First-principles data

Within DFT-r2SCAN, Ag5 O4 P1 Te1 (space group P4/nmm) is found to have a static dielectric constant κ of 13.

Measurements on Fe2 O3 (hematite, R-3c) find a static permittivity of 25 (mineral). Within r²SCAN+U and HSE06, Fe2 O3 (space group Pna21) is found to have a static dielectric constant κ of 21.

Within DFT-r2SCAN, In2(TeO3)3 (space group Pnma) is found to have a static dielectric constant κ of 16.

Within r²SCAN+U and HSE06, KBaMnO4 (space group Pnma) is found to have a static dielectric constant κ of 13.

Within DFT-r2SCAN, Ba3AlHO4 (space group Pnma) is found to have a static dielectric constant κ of 16.

Within DFT-r2SCAN, La2ScSbO7 (space group Imma) is found to have a static dielectric constant κ of 20.

Within DFT-r2SCAN, K1 S2 Sc1 (space group R-3m) is found to have a static dielectric constant κ of 13.

When Ge3N4 (amorphous) is measured, the static permittivity is 8 (film, vapor deposited, average over growth temperatures). Within DFT-r2SCAN, β-Ge3N4 (space group P63/m) is found to have a static dielectric constant κ of 9.

Within r²SCAN and r²SCAN+rVV10, ZrMo2O8 (space group C2/m) is found to have a static dielectric constant κ of 17.

Ca2 Ir1 Mg1 O6 (space group P21/c) was studied in r²SCAN and HSE06, where its static dielectric constant κ equals 17.

Al4 Ba1 O12 Sb2 (space group I4/m) was studied in DFT-r2SCAN, where its static dielectric constant κ equals 11.

Within r²SCAN and r²SCAN+rVV10, Se2O5 (space group P21/c) is found to have a static dielectric constant κ of 10.

Ca2 Mo1 Nb1 O6 (space group C2/m) was studied in r²SCAN+U and HSE06, where its static dielectric constant κ equals 27.

Within r²SCAN+U and HSE06, trirutile Cr2TeO6 is found to have a static dielectric constant κ of 10.

Co2 O8 P2 Sr1 (space group P-1) was studied in r²SCAN+U and HSE06, where its static dielectric constant κ equals 7.

Ni1 O3 V1 (space group P-1) was studied in r²SCAN+U and HSE06, where its static dielectric constant κ equals 17.

Ba3 C1 Cl4 O3 (space group Pnma) was studied in DFT-r2SCAN, where its static dielectric constant κ equals 9.

Within r²SCAN and r²SCAN+rVV10, PtSe2 (space group R-3m) is found to have a static dielectric constant κ of 15.

Within r²SCAN and r²SCAN+rVV10, InGaP2S8 (space group P222) is found to have a static dielectric constant κ of 6.

Sc2 Sr1 Te4 (space group Pnma) was studied in r²SCAN and r²SCAN+rVV10, where its static dielectric constant κ equals 19.

Within DFT-r2SCAN, N3 Sr2 W1 (space group P-1) is found to have a static dielectric constant κ of 14.

Within r²SCAN and r²SCAN+rVV10, CHF2KO4S2 (space group P21/c) is found to have a static dielectric constant κ of 5.

chalcopyrite MgSnAs2 (space group I-42d) was studied in r²SCAN and r²SCAN+rVV10, where its static dielectric constant κ equals 12.

Within DFT-r2SCAN, As1 Ge1 P1 Zn1 (space group I212121) is found to have a static dielectric constant κ of 13.